Calculated properties

[DFT (r2SCAN)] hexagonal RuNi2Cu (P-6m2), neutral Ru-on-Cu antisite, periodic cell with 36 atoms: average outward breathing displacement of the defect's nearest neighbours = 0.012 angstrom, max. displacement of host atoms = 0.032 angstrom
[DFT (r2SCAN)] trigonal CdZn5S5Te (P3m1), neutral vacant S site (site 5 of 5), periodic cell with 36 atoms: average outward breathing displacement of the defect's nearest neighbours = -0.211 angstrom, max. displacement of host atoms = 0.575 angstrom
[DFT-PBEsol] tetragonal Co6AlGe (P4/mmm), neutral vacant Co site (site 2 of 3), periodic cell with 32 atoms: average outward breathing displacement of the defect's nearest neighbours = 0.023 angstrom, max. displacement of host atoms = 0.075 angstrom
[DFT (r2SCAN)] tetragonal TiCo2Ni (P4/mmm), neutral Ti-on-Ni antisite, periodic cell with 32 atoms (remark: doubtful): average outward breathing displacement of the defect's nearest neighbours = 0.066 angstrom, max. displacement of host atoms = 0.111 angstrom
[DFT (r2SCAN)] hexagonal CaZnGe (P63/mmc), neutral Zn-on-Ge antisite, periodic cell with 24 atoms: average outward breathing displacement of the defect's nearest neighbours = -0.024 angstrom, max. displacement of host atoms = 0.024 angstrom
[DFT (r2SCAN)] rhombohedral ordered Ga0.375Al0.625P0.25As0.75 (R3m), neutral vacant As site (site 3 of 6), periodic cell with 48 atoms: average outward breathing displacement of the defect's nearest neighbours = -0.223 angstrom, max. displacement of host atoms = 0.510 angstrom
[DFT (r2SCAN)] tetragonal NaBaAgSnS4 (I-4), neutral vacant Sn site, periodic cell with 32 atoms: average outward breathing displacement of the defect's nearest neighbours = 0.012 angstrom, max. displacement of host atoms = 0.764 angstrom
[DFT (r2SCAN)] Nb2Cr3Si (P63/mmc), neutral Cr vacancy, 36-atom cell: average outward breathing displacement of the defect's nearest neighbours = -0.043 angstrom, max. displacement of host atoms = 0.073 angstrom
[DFT (r2SCAN)] orthorhombic TiNbZnSn (Pmmm), neutral vacant Nb site, periodic cell with 32 atoms: average outward breathing displacement of the defect's nearest neighbours = -0.033 angstrom, max. displacement of host atoms = 0.058 angstrom
[DFT (r2SCAN)] tetragonal Mn2Fe9Co5 (P4/mmm), neutral vacant Co site (site 3 of 3), periodic cell with 32 atoms: average outward breathing displacement of the defect's nearest neighbours = -0.084 angstrom, max. displacement of host atoms = 0.085 angstrom
[r²SCAN+rVV10] rhombohedral Pt3Se4 (R-3m), neutral vacant Pt site (next to 6 Se), periodic cell with 28 atoms: average outward breathing displacement of the defect's nearest neighbours = -0.084 angstrom, max. displacement of host atoms = 0.581 angstrom
[DFT (r2SCAN)] hexagonal Ba5Ga2Al3Sn (P-6m2), neutral vacant Sn site, periodic cell with 44 atoms: average outward breathing displacement of the defect's nearest neighbours = -0.061 angstrom, max. displacement of host atoms = 0.211 angstrom
[DFT (r2SCAN)] Ga4P3As (Pm), neutral P vacancy (site 2 of 6), 32-atom cell: average outward breathing displacement of the defect's nearest neighbours = -0.115 angstrom, max. displacement of host atoms = 0.448 angstrom
[DFT (r2SCAN)] monoclinic Ti5Nb5Si6 (Cm), neutral vacant Si site (site 2 of 4), periodic cell with 48 atoms: average outward breathing displacement of the defect's nearest neighbours = 0.000 angstrom, max. displacement of host atoms = 0.204 angstrom
[DFT (r2SCAN)] Pt7Ag (Fm-3m), neutral Pt vacancy (next to 2 Ag and 10 Pt), 32-atom cell: average outward breathing displacement of the defect's nearest neighbours = -0.053 angstrom, max. displacement of host atoms = 0.121 angstrom
[DFT (r2SCAN)] rhombohedral In2Ga5Sb7 (R3m), neutral vacant Sb site (site 1 of 7), periodic cell with 42 atoms: average outward breathing displacement of the defect's nearest neighbours = -0.375 angstrom, max. displacement of host atoms = 0.766 angstrom
[DFT (r2SCAN)] monoclinic IrPt3Ge4 (Pm), neutral vacant Ge site (next to 1 Ir and 5 Pt), periodic cell with 32 atoms: average outward breathing displacement of the defect's nearest neighbours = 0.021 angstrom, max. displacement of host atoms = 0.158 angstrom
[DFT-PBEsol] CaPbTi2O6 (Amm2), neutral Ti-on-Ca antisite, 40-atom cell: average outward breathing displacement of the defect's nearest neighbours = -0.086 angstrom, max. displacement of host atoms = 0.367 angstrom
[DFT (r2SCAN)] Y8P3S4 (C2/m), neutral P vacancy (site 2 of 2), 30-atom cell: average outward breathing displacement of the defect's nearest neighbours = 0.035 angstrom, max. displacement of host atoms = 0.046 angstrom
[DFT (r2SCAN)] tetragonal CaIr2Zn4 (I4/mmm), neutral vacant Ca site, periodic cell with 28 atoms: average outward breathing displacement of the defect's nearest neighbours = -0.481 angstrom, max. displacement of host atoms = 0.481 angstrom
[DFT (r2SCAN)] trigonal TiNbCo8Al2 (P3m1), neutral Ti-on-Al antisite (next to 3 Al, 12 Co and 1 Ti), periodic cell with 36 atoms (remark: doubtful): average outward breathing displacement of the defect's nearest neighbours = 0.011 angstrom, max. displacement of host atoms = 0.084 angstrom
[DFT-PBEsol] tetragonal Y2MnPt3Ga4 (P-4m2), neutral vacant Ga site (site 1 of 3), periodic cell with 30 atoms: average outward breathing displacement of the defect's nearest neighbours = -0.070 angstrom, max. displacement of host atoms = 0.117 angstrom
[DFT (r2SCAN)] hexagonal TiNbGe (P-62m), neutral vacant Nb site, periodic cell with 27 atoms: average outward breathing displacement of the defect's nearest neighbours = -0.040 angstrom, max. displacement of host atoms = 0.106 angstrom
[DFT (r2SCAN)] rhombohedral Ti2CSb (R-3m), neutral vacant Ti site, periodic cell with 28 atoms: average outward breathing displacement of the defect's nearest neighbours = 0.117 angstrom, max. displacement of host atoms = 0.120 angstrom
[DFT (r2SCAN)] trigonal Y2Pd6P3 (P31m), neutral P-on-Pd antisite (10-fold site), periodic cell with 33 atoms: average outward breathing displacement of the defect's nearest neighbours = -0.033 angstrom, max. displacement of host atoms = 0.194 angstrom
[DFT (r2SCAN)] orthorhombic Ga7PAs2Sb4 (Imm2), neutral vacant Ga site (site 6 of 7), periodic cell with 28 atoms: average outward breathing displacement of the defect's nearest neighbours = -0.090 angstrom, max. displacement of host atoms = 0.177 angstrom
[r²SCAN+rVV10] Mo4SSe5Te2 (P1), neutral Se vacancy (site 3 of 5), 24-atom cell: average outward breathing displacement of the defect's nearest neighbours = -0.038 angstrom, max. displacement of host atoms = 0.050 angstrom
[DFT (r2SCAN)] orthorhombic Rb2Mn3S4 (Ibam), neutral vacant Mn site (site 2 of 2), periodic cell with 36 atoms (remark: not the ground state): average outward breathing displacement of the defect's nearest neighbours = 0.237 angstrom, max. displacement of host atoms = 0.371 angstrom
[DFT (r2SCAN)] monoclinic In4BSb5 (Cm), neutral vacant Sb site (next to 4 In), periodic cell with 30 atoms: average outward breathing displacement of the defect's nearest neighbours = -0.385 angstrom, max. displacement of host atoms = 0.880 angstrom
[hybrid DFT (HSE06)] HfSn2GeO8 (P-4m2), neutral O vacancy (next to 1 Hf and 2 Sn), 24-atom cell: average outward breathing displacement of the defect's nearest neighbours = 0.037 angstrom, max. displacement of host atoms = 0.447 angstrom
[DFT (r2SCAN)] CoAl2TeO8 (Cmmm), neutral O vacancy (next to 2 Al and 1 Te), 24-atom cell: average outward breathing displacement of the defect's nearest neighbours = 0.222 angstrom, max. displacement of host atoms = 0.262 angstrom
[DFT (r2SCAN)] Na3Ba3PBi2 (P31m), neutral Na-on-Ba antisite, 27-atom cell: average outward breathing displacement of the defect's nearest neighbours = -0.053 angstrom, max. displacement of host atoms = 0.163 angstrom